Simulation summary

Pb2TmSbO6 [C2/c] by r²SCAN => field gradient Vzz (Pb) -13.8 ×10²¹ V/m², field gradient's asymmetry (Pb) 0.13, field gradient Vzz (Sb) 3.17 ×10²¹ V/m², field gradient's asymmetry (Sb) 0.31, quadrupole coupling size (Sb) 41.6 MHz, highest NQR line (Sb) 12.3 MHz
Zr2CrZn intermetallic [P4/mmm] by r²SCAN => field gradient Vzz (Zr) -1.01 ×10²¹ V/m², field gradient's asymmetry (Zr) 0.00, quadrupole coupling size (Zr) 4.31 MHz, highest NQR line (Zr) 1.29 MHz, field gradient Vzz (Cr) 0.76 ×10²¹ V/m², field gradient's asymmetry (Cr) 0.00
Mg3IrBi intermetallic [Pmma] by r²SCAN => field gradient Vzz (Bi) 48.2 ×10²¹ V/m², field gradient's asymmetry (Bi) 0.17, quadrupole coupling size (Bi) 492 MHz, highest NQR line (Bi) 81.8 MHz
KCaCrBr6 (potassium calcium chromium bromide) [P-31c] by r2SCAN+U+rVV10 => field gradient Vzz (K) -0.42 ×10²¹ V/m², field gradient's asymmetry (K) 0.00, quadrupole coupling size (K) 0.606 MHz, highest NQR line (K) 0.303 MHz, field gradient Vzz (Ca) 1.07 ×10²¹ V/m², field gradient's asymmetry (Ca) 0.00
La2Cu2O2TeSe [P4mm] by r²SCAN => field gradient Vzz (Cu) 0.65 ×10²¹ V/m², field gradient's asymmetry (Cu) 0.45, quadrupole coupling size (Cu) 3.47 MHz, highest NQR line (Cu) 1.79 MHz, field gradient Vzz (O) 0.48 ×10²¹ V/m², field gradient's asymmetry (O) 0.76
Ca2GeSe3 [Immm] by r2SCAN+rVV10 => field gradient Vzz (Ca) -0.48 ×10²¹ V/m², field gradient's asymmetry (Ca) 0.32, quadrupole coupling size (Ca) 0.477 MHz, highest NQR line (Ca) 0.101 MHz, field gradient Vzz (Ge) -0.95 ×10²¹ V/m², field gradient's asymmetry (Ge) 0.70
WFe2Ni9 [P4/mmm] by r²SCAN => field gradient Vzz (W) 3.11 ×10²¹ V/m², field gradient's asymmetry (W) 0.00, field gradient Vzz (Fe) -0.20 ×10²¹ V/m², field gradient's asymmetry (Fe) 0.00
FeNiP (iron nickel phosphide) [I-4m2] by r²SCAN => field gradient Vzz (Fe) -1.96 ×10²¹ V/m², field gradient's asymmetry (Fe) 0.00, field gradient Vzz (Ni) 1.01 ×10²¹ V/m², field gradient's asymmetry (Ni) 0.00, quadrupole coupling size (Ni) 3.96 MHz, highest NQR line (Ni) 1.98 MHz
PdAg3Au2 intermetallic [P6/mmm] by r²SCAN => field gradient Vzz (Ag) 3.68 ×10²¹ V/m², field gradient's asymmetry (Ag) 0.98
CaMnAs2 (calcium manganese arsenide) [P4/nmm] by r²SCAN => field gradient Vzz (Ca) -0.51 ×10²¹ V/m², field gradient's asymmetry (Ca) 0.00, quadrupole coupling size (Ca) 0.507 MHz, highest NQR line (Ca) 0.109 MHz, field gradient Vzz (Mn) 1.86 ×10²¹ V/m², field gradient's asymmetry (Mn) 0.00
BaSrSb3 (barium strontium antimonide) [Pnna] by r2SCAN+rVV10 => field gradient Vzz (Ba) 1.01 ×10²¹ V/m², field gradient's asymmetry (Ba) 0.73, quadrupole coupling size (Ba) 5.76 MHz, highest NQR line (Ba) 3.12 MHz, field gradient Vzz (Sr) 2.32 ×10²¹ V/m², field gradient's asymmetry (Sr) 0.28
La2Ni5Si3 (lanthanum nickel silicide) [Ibam] by r²SCAN => field gradient Vzz (La) -4.27 ×10²¹ V/m², field gradient's asymmetry (La) 0.15, quadrupole coupling size (La) 21.2 MHz, highest NQR line (La) 4.54 MHz
VMo4 intermetallic [R-3m] by r²SCAN => field gradient Vzz (V) 0.19 ×10²¹ V/m², field gradient's asymmetry (V) 0.00, quadrupole coupling size (V) 0.244 MHz, highest NQR line (V) 0.052 MHz
Ta4C2PS [P-6m2] by r²SCAN => field gradient Vzz (C) 0.37 ×10²¹ V/m², field gradient's asymmetry (C) 0.00, field gradient Vzz (P) -0.09 ×10²¹ V/m², field gradient's asymmetry (P) 0.00, field gradient Vzz (S) 4.33 ×10²¹ V/m², field gradient's asymmetry (S) 0.00
La6CO3N2 [C2/m] by r²SCAN => field gradient Vzz (C) -0.11 ×10²¹ V/m², field gradient's asymmetry (C) 0.30, field gradient Vzz (N) 0.29 ×10²¹ V/m², field gradient's asymmetry (N) 1, quadrupole coupling size (N) 0.144 MHz, highest NQR line (N) 0.144 MHz
CaLaAgSe2S [Cmcm] by r2SCAN+rVV10 => field gradient Vzz (La) 2.93 ×10²¹ V/m², field gradient's asymmetry (La) 0.00, quadrupole coupling size (La) 14.6 MHz, highest NQR line (La) 3.13 MHz, field gradient Vzz (Se) 12.2 ×10²¹ V/m², field gradient's asymmetry (Se) 0.09
VNiPd14 intermetallic [P4/mmm] by r²SCAN => field gradient Vzz (V) -1.59 ×10²¹ V/m², field gradient's asymmetry (V) 0.00, quadrupole coupling size (V) 2.00 MHz, highest NQR line (V) 0.429 MHz, field gradient Vzz (Ni) 8.06 ×10²¹ V/m², field gradient's asymmetry (Ni) 0.00
KYMgTe3 (potassium yttrium magnesium telluride) [Cmcm] by r2SCAN+rVV10 => field gradient Vzz (K) -0.27 ×10²¹ V/m², field gradient's asymmetry (K) 0.19, quadrupole coupling size (K) 0.392 MHz, highest NQR line (K) 0.197 MHz, field gradient Vzz (Y) 4.07 ×10²¹ V/m², field gradient's asymmetry (Y) 0.06
sternbergite (AgFe2S3) by r²SCAN => field gradient Vzz (Ag) -6.37 ×10²¹ V/m², field gradient's asymmetry (Ag) 0.11, field gradient Vzz (Fe) 5.43 ×10²¹ V/m², field gradient's asymmetry (Fe) 0.17
Mg2GaO2(BO3) [Pbam] by r²SCAN => field gradient Vzz (Ga) 6.76 ×10²¹ V/m², field gradient's asymmetry (Ga) 0.66, quadrupole coupling size (Ga) 28.0 MHz, highest NQR line (Ga) 15.0 MHz, field gradient Vzz (B) 2.74 ×10²¹ V/m², field gradient's asymmetry (B) 0.11
LaRuSn3 intermetallic [I4mm] by r²SCAN => field gradient Vzz (La) 0.43 ×10²¹ V/m², field gradient's asymmetry (La) 0.00, quadrupole coupling size (La) 2.15 MHz, highest NQR line (La) 0.460 MHz, field gradient Vzz (Ru) -1.14 ×10²¹ V/m², field gradient's asymmetry (Ru) 0.00
C24H36N2O6S2 [P-1] by r2SCAN+rVV10 => field gradient Vzz (N) 1.90 ×10²¹ V/m², field gradient's asymmetry (N) 0.08, quadrupole coupling size (N) 0.941 MHz, highest NQR line (N) 0.725 MHz, field gradient Vzz (S) -0.56 ×10²¹ V/m², field gradient's asymmetry (S) 0.23
TaAl2 intermetallic [Pnma] by r²SCAN => field gradient Vzz (Ta) -6.42 ×10²¹ V/m², field gradient's asymmetry (Ta) 0.02, quadrupole coupling size (Ta) 492 MHz, highest NQR line (Ta) 105 MHz
SrCuMnSe3 (strontium copper manganese selenide) [P21/m] by r²SCAN => field gradient Vzz (Sr) 1.76 ×10²¹ V/m², field gradient's asymmetry (Sr) 0.28, quadrupole coupling size (Sr) 12.9 MHz, highest NQR line (Sr) 2.14 MHz, field gradient Vzz (Cu) -1.75 ×10²¹ V/m², field gradient's asymmetry (Cu) 0.75
Ca3Ni2Cu2As4 (calcium nickel copper arsenide) [P-3m1] by r²SCAN => field gradient Vzz (Ni) 3.86 ×10²¹ V/m², field gradient's asymmetry (Ni) 0.00, quadrupole coupling size (Ni) 15.1 MHz, highest NQR line (Ni) 7.56 MHz, field gradient Vzz (Cu) 8.77 ×10²¹ V/m², field gradient's asymmetry (Cu) 0.00
C4H13N3NiO6V2 [P-1] by r2SCAN+rVV10 => field gradient Vzz (Ni) 1.35 ×10²¹ V/m², field gradient's asymmetry (Ni) 0.59, quadrupole coupling size (Ni) 5.29 MHz, highest NQR line (Ni) 2.79 MHz
RbK3Tl4Cl8 [R-3m] by r2SCAN+rVV10 => field gradient Vzz (Rb) 0.34 ×10²¹ V/m², field gradient's asymmetry (Rb) 0.00, quadrupole coupling size (Rb) 1.10 MHz, highest NQR line (Rb) 0.549 MHz, field gradient Vzz (K) -0.196 ×10²¹ V/m², field gradient's asymmetry (K) 0.46
CuAu2Zn [I4/mmm] by r²SCAN => field gradient Vzz (Cu) 0.08 ×10²¹ V/m², field gradient's asymmetry (Cu) 0.00, quadrupole coupling size (Cu) 0.430 MHz, highest NQR line (Cu) 0.215 MHz, field gradient Vzz (Zn) -0.02 ×10²¹ V/m²
InTaS2 [P63/mmc] by r2SCAN+rVV10 => field gradient Vzz (In) 11.3 ×10²¹ V/m², field gradient's asymmetry (In) 0.00, quadrupole coupling size (In) 210 MHz, highest NQR line (In) 35.1 MHz, field gradient Vzz (Ta) -8.45 ×10²¹ V/m², field gradient's asymmetry (Ta) 0.00
SrCoPaO5 (strontium cobalt protactinium oxide) [C2/c] by r2SCAN+U => field gradient Vzz (Sr) 13.2 ×10²¹ V/m², field gradient's asymmetry (Sr) 0.37, quadrupole coupling size (Sr) 97.4 MHz, highest NQR line (Sr) 16.1 MHz, field gradient Vzz (Co) 15.2 ×10²¹ V/m², field gradient's asymmetry (Co) 0.60
Ba2Ir2In3 intermetallic [C2/m] by r²SCAN => field gradient Vzz (Ba) -14.4 ×10²¹ V/m², field gradient's asymmetry (Ba) 0.43, quadrupole coupling size (Ba) 82.3 MHz, highest NQR line (Ba) 42.4 MHz
YbMgSn [P-62m] by r²SCAN => field gradient Vzz (Mg) 0.52 ×10²¹ V/m², field gradient's asymmetry (Mg) 0.73, quadrupole coupling size (Mg) 2.52 MHz, highest NQR line (Mg) 0.699 MHz